ErAs(100)/CdTe(100) interface
functional: r2SCAN+rVV10
smallest cross-interface atomic separation: 2.64 Å
interfacial dipole shift: -0.448 eV

Nb(110)/NaInSe2(10-14) interface
functional: r2SCAN+rVV10
smallest cross-interface atomic separation: 2.54 Å
interfacial dipole shift: 1.02 eV

Ta(110)/Tb2O2Te(102) interface, lattice match 2
functional: r2SCAN+rVV10
smallest cross-interface atomic separation: 2.06 Å
interfacial dipole shift: 2.28 eV

ZrN(100)/ZnAl2Te4(100) interface
functional: r2SCAN+rVV10
smallest cross-interface atomic separation: 2.88 Å
interfacial dipole shift: -2.82 eV

Sn(110)/CoGa3(100) interface
functional: r2SCAN+rVV10
smallest cross-interface atomic separation: 2.51 Å

Ti(0001)/AlPO4(0001) interface
functional: r2SCAN+rVV10
smallest cross-interface atomic separation: 2.14 Å
interfacial dipole shift: -0.647 eV

SiTe2(0001)/AlGaN2(010) [wurtzite (10-10)] interface, lattice match 2
functional: r2SCAN+rVV10
smallest cross-interface atomic separation: 2.16 Å
interfacial dipole shift: 0.109 eV

ZrSiSe(001)/TlAlF4(001) interface
functional: r2SCAN+rVV10
smallest cross-interface atomic separation: 3.65 Å
interfacial dipole shift: 0.287 eV

NiSb2(010)/AlP(100) interface, lattice match 2
functional: r2SCAN+rVV10
smallest cross-interface atomic separation: 2.18 Å
interfacial dipole shift: -0.639 eV

NiTe2(0001)/rhombohedral InSe(0001) interface
functional: r2SCAN+rVV10
smallest cross-interface atomic separation: 3.72 Å
interfacial dipole shift: 0.0591 eV

Fm-3m TiN(100) on P2/c MgWO4(010)
functional: r2SCAN+rVV10
smallest cross-interface atomic separation: 2.16 Å
interfacial dipole shift: -0.551 eV

Ag(100)/ZnAl2Te4(100) interface, lattice match 2
functional: r2SCAN+rVV10
smallest cross-interface atomic separation: 2.59 Å
interfacial dipole shift: -1.06 eV

P4/nmm CuMnAs(100) on Pmn21 Ag3PS4(010)
functional: r2SCAN+rVV10
smallest cross-interface atomic separation: 2.31 Å
interfacial dipole shift: -0.962 eV

V2AlC(0001)/cubic ZrO2(111) interface, lattice match 2
functional: r2SCAN+rVV10
smallest cross-interface atomic separation: 1.98 Å
interfacial dipole shift: 1.35 eV

SrPd5(10-10)/CdSnP2(110) interface
functional: r2SCAN+rVV10
smallest cross-interface atomic separation: 2.21 Å
interfacial dipole shift: 0.709 eV

Al(111)/ferroelectric orthorhombic HfO2(210) interface
functional: r2SCAN+rVV10
smallest cross-interface atomic separation: 1.84 Å
interfacial dipole shift: 0.763 eV

MgTi2O5(001)/Si(100) interface
functional: r2SCAN+rVV10
smallest cross-interface atomic separation: 1.62 Å

Fm-3m PtSn2(111) on P4mm PbTiO3(100), fit 2
functional: r2SCAN+rVV10
smallest cross-interface atomic separation: 2.25 Å
interfacial dipole shift: 0.583 eV

Cmcm ZrSi2(021) on R-3 ZnPtF6(12-32), fit 2
functional: r2SCAN+rVV10
smallest cross-interface atomic separation: 1.62 Å
interfacial dipole shift: -2.16 eV

BaAg5(11-21)/BeS(110) interface
functional: r2SCAN+rVV10
smallest cross-interface atomic separation: 2.59 Å
interfacial dipole shift: -1.30 eV

Fm-3m TbAs(100) on R-3m RbDyS2(0001)
functional: r2SCAN+rVV10
smallest cross-interface atomic separation: 3.67 Å
interfacial dipole shift: 2.12 eV

Pm-3m LaZn(110) on F-43m LuNiSb(110)
functional: r2SCAN+rVV10
smallest cross-interface atomic separation: 2.48 Å
interfacial dipole shift: -0.549 eV

MoP(10-10)/ScTaO4(010) interface
functional: r2SCAN+rVV10
smallest cross-interface atomic separation: 1.73 Å
interfacial dipole shift: 1.29 eV

MoSi2(001)/ZnGa2Se4(001) interface
functional: r2SCAN+rVV10
smallest cross-interface atomic separation: 2.36 Å
interfacial dipole shift: 0.0363 eV